SevenNet-0 (machine-learned potential) predicts that HfScLaBaO6 (R3) (remark: doubtful: the cell and its end members may not have kept one structure) has a ΔE_mix vs. R3 BaLa2HfO6 and R3 BaSc2HfO6 of -10.17 meV atom⁻¹.